Simulation summary

At the G0W0@ωB97X-D3(BJ)//ωB97X-D3(BJ) level, gaseous MoOCl(NEt2) (name: chloro(diethylamido)oxomolybdenum) (remark: not checked against measurements; a ground state's spin is unsure) shows an electron binding energy of occupied level 7, numbered downward from the highest with degenerate levels taken together of 11.4 eV, an electron binding energy of occupied level 8, numbered downward from the highest with degenerate levels taken together of 11.5 eV, an electron binding energy of occupied level 9, numbered downward from the highest with degenerate levels taken together of 11.9 eV, an electron binding energy of occupied level 10, numbered downward from the highest with degenerate levels taken together of 12.6 eV, an electron binding energy of occupied level 11, numbered downward from the highest with degenerate levels taken together of 12.7 eV and an electron binding energy of occupied level 12, numbered downward from the highest with degenerate levels taken together of 12.8 eV.
According to G0W0@ωB97X-D3(BJ)//ωB97X-D3(BJ), gaseous ZrOBr (name: bromooxozirconium) (remark: not checked against measurements) has an electron binding energy of occupied level 7, numbered downward from the highest with degenerate levels taken together of 23.1 eV, an electron binding energy of occupied level 8, numbered downward from the highest with degenerate levels taken together of 26.0 eV, an electron binding energy of occupied level 9, numbered downward from the highest with degenerate levels taken together of 37.3 eV and an electron binding energy of occupied level 10, numbered downward from the highest with degenerate levels taken together of 38.0 eV.